At the r2SCAN+rVV10 level, orthorhombic silicon monotelluride (space group No. 36) (at 300 K) shows a median free path (heat carriers) of 28 nm, a median speed (heat carriers) of 2.1 km/s and a median lifetime (heat carriers) of 15 ps.
At the r²SCAN level, rhombohedral ordered Mg₀.₅Cd₀.₅S (space group No. 166) (at 300 K) shows a median free path (heat carriers) of 5.0 nm, a median speed (heat carriers) of 2.7 km/s and a median lifetime (heat carriers) of 2.7 ps.
According to r2SCAN+U+rVV10, monoclinic cesium chromium trichloride (space group No. 15) (at 300 K) has a median free path (heat carriers) of 6.7 nm, a median speed (heat carriers) of 1.8 km/s and a median lifetime (heat carriers) of 3.5 ps.
At the r²SCAN level, orthorhombic silver metasilicate (space group No. 19) (at 300 K) shows a median free path (heat carriers) of 6.4 nm, a median speed (heat carriers) of 1.6 km/s and a median lifetime (heat carriers) of 5.1 ps.